DFT results

With DFT-r2SCAN, we obtain for MgIr2 (space group P63/mmc, no. 194) a shear modulus of 63 GPa and a Young's modulus of 173 GPa.
Calculations on NH4Cd2ClF4 (space group Pnma, no. 62) with r²SCAN+rVV10 yield a shear modulus of 20 GPa and a Young's modulus of 53 GPa.
With r²SCAN+U, we obtain for Ca3V5O12 (space group R-3c, no. 167) a shear modulus of 62 GPa and a Young's modulus of 162 GPa.
With DFT-r2SCAN, we obtain for Fe4Ni5Pt3 (space group Cmm2, no. 35) a shear modulus of 76 GPa and a Young's modulus of 204 GPa.
With DFT-PBEsol, we obtain for Ba2Os2Cu4P5 (space group I4/mmm, no. 139) a shear modulus of 44 GPa and a Young's modulus of 114 GPa.
Calculations on MgBe2S3 (space group Cmc21, no. 36) with r²SCAN+rVV10 yield a shear modulus of 43 GPa and a Young's modulus of 110 GPa.
Calculations on nickel dioxide (NiO2) (space group Pnnm, no. 58) with r²SCAN+rVV10 yield a shear modulus of 134 GPa and a Young's modulus of 341 GPa.
Calculations on Ba2IrTaO6 (space group Fm-3m, no. 225) with DFT-r2SCAN yield a shear modulus of 96 GPa and a Young's modulus of 247 GPa.
With r²SCAN+rVV10, we obtain for CsLa4InTe4 (space group P2/m, no. 10) a shear modulus of 20 GPa and a Young's modulus of 51 GPa.
Calculations on Zn2AlO3F (space group P41) with DFT-r2SCAN yield a shear modulus of 63 GPa and a Young's modulus of 167 GPa.
Calculations on molybdenum trioxide (MoO3) (space group P212121, no. 19) with DFT-r2SCAN yield a shear modulus of 35 GPa and a Young's modulus of 84 GPa.
With DFT-r2SCAN, we obtain for dinickel germanide (Ni2Ge) (space group P-62m, no. 189) a shear modulus of 59 GPa and a Young's modulus of 160 GPa.
With DFT-r2SCAN, we obtain for Ba2C3 (space group C2/m) a shear modulus of 19 GPa and a Young's modulus of 51 GPa.
Calculations on Y5CuTe4 (space group I4/m, no. 87) with r²SCAN+rVV10 yield a shear modulus of 36 GPa and a Young's modulus of 90 GPa.
Calculations on CaLaAlSi (space group Amm2, no. 38) with DFT-PBEsol yield a shear modulus of 33 GPa and a Young's modulus of 83 GPa.
Calculations on Mg2MnGeO6 (space group R-3, no. 148) with r²SCAN+U yield a shear modulus of 106 GPa and a Young's modulus of 266 GPa.
With DFT-r2SCAN, we obtain for Li2Mg2W2O9 (space group P-3c1, no. 165) a shear modulus of 49 GPa and a Young's modulus of 126 GPa.
Calculations on K3BiSe3 (space group P213, no. 198) with r²SCAN+rVV10 yield a shear modulus of 10 GPa and a Young's modulus of 25 GPa.
Calculations on CsTi2W5Si14N28 (space group Pm) with DFT-r2SCAN yield a shear modulus of 45 GPa and a Young's modulus of 113 GPa.
Calculations on Lu2OCl4 (space group P42/n, no. 86) with DFT-r2SCAN yield a shear modulus of 17 GPa and a Young's modulus of 45 GPa.
With DFT-r2SCAN, we obtain for BaPbF6 (space group R-3m) a shear modulus of 22 GPa and a Young's modulus of 57 GPa.
Calculations on Th13O14Te12 (space group P-3m1, no. 164) with r²SCAN+rVV10 yield a shear modulus of 24 GPa and a Young's modulus of 61 GPa.
Calculations on MnAl30GeO48 (space group P1, no. 1) with DFT-r2SCAN yield a shear modulus of 156 GPa and a Young's modulus of 387 GPa.
Calculations on NiMo4S8 (space group P63mc) with DFT-r2SCAN yield a shear modulus of 50 GPa and a Young's modulus of 126 GPa.